RhAuIn4 intermetallic [P4/mmm, No. 123] by LDA => D(E) averaged from about 0.4 eV below to about 0.4 eV above EF 0.443 states/eV per atom
magnesium aluminum boride (MgAlB4) [P6/mmm, No. 191], 1 + 1 superlattice by PBEsol => D(E) averaged from about 0.4 eV below to about 0.4 eV above EF 0.117 states/eV per atom
BaPdAgBiSb [P4/nmm, No. 129], 1 + 1 superlattice by vdW-DF-cx => D(E) averaged from about 0.4 eV below to about 0.4 eV above EF 0.386 states/eV per atom
rhombohedral perovskite LaCuO3 by PBEsol => D(E) averaged from about 0.4 eV below to about 0.4 eV above EF 0.270 states/eV per atom
TiRhCu4 intermetallic [F-43m, No. 216] by SOGGA (remark: doubtful: the average over energy may be far from the value at the Fermi level itself, and can even change the other way) => D(E) averaged from about 0.4 eV below to about 0.4 eV above EF 0.633 states/eV per atom
cadmium telluride (CdTe) [P6_3/mmc, No. 194] by r2SCAN => D(E) averaged from about 0.4 eV below to about 0.4 eV above EF 0.279 states/eV per atom
iron cobalt ruthenium germanide (FeCoRuGe) [F-43m, No. 216], 1 + 1 superlattice by HISS => D(E) averaged from about 0.4 eV below to about 0.4 eV above EF 0.150 states/eV per atom, spin polarization near EF 95.88 %, highest spin magnetic moment among all atomic sites 3.395 Bohr magnetons
tantalum niobium chromium carbide (TaNbCr2C2) [P3m1, No. 156] by PBEsol => D(E) averaged from about 0.4 eV below to about 0.4 eV above EF 0.504 states/eV per atom
LaYNi2Au intermetallic [Amm2, No. 38], 3 + 3 superlattice by r2SCAN => D(E) averaged from about 0.4 eV below to about 0.4 eV above EF 0.715 states/eV per atom
TaNbSe2S2 [Pm, No. 6], 2 + 2 superlattice by rMS-RPBEl => D(E) averaged from about 0.4 eV below to about 0.4 eV above EF 0.482 states/eV per atom
MoPtSi [Pnma] by LDA => D(E) averaged from about 0.4 eV below to about 0.4 eV above EF 0.658 states/eV per atom
vanadium aluminum indium carbide (V4AlInC2) [P-3m1, No. 164], 2 + 2 superlattice by PBEsol => D(E) averaged from about 0.4 eV below to about 0.4 eV above EF 0.600 states/eV per atom